Calculated properties

LaPd8In2 (space group P-1), (010) surface, 18.5 Å film by r2SCAN+SOC → electronic DOS in a window of about ±0.2 eV centered on the Fermi energy 0.390 states/eV per atom